Crystal  Case  Method  Remark  Result
amorphous phase of In-Ga-Zn-O with 4:1:1 cation stoichiometry  O atom (bonded to 3 In and 1 Zn; 3.38 Å from the defect) (the lower in shift of 2 such) at interstitial H (charge +1; as a hydroxyl; nearest metals In at 2.3 Å, In at 2.6 Å, Zn at 2.6 Å, In at 2.6 Å and In at 2.8 Å)  r2SCAN  not checked against measurements; a learned potential made the glass; without the cell's charged background, about 0.2 eV higher per unit of positive charge; with the core hole its sign may differ  initial-state O 1s binding-energy shift (relative to its element's mean in the defect-free film) 0.17 eV; initial-state O 1s binding-energy shift (relative to the same atom without the defect) 0.02 eV
beta-Si3N4  Zr_{Si} defect, N↑ − N↓ equivalent to 0 μB at q = 0 and 1 μB at q = -1  HISS  such barriers missed their lab check, and real ones can be far lower  classical capture barrier from the configuration-coordinate curves (electron capture at charge 0) 0.26 eV; Marcus capture barrier (electron capture at charge 0) 0.16 eV